Calculated properties

Task: estimate the r2SCAN result for La2Fe2O5S2 (C2/m).
Answer: largest sphere-integrated spin magnetic moment 3.48 μ_B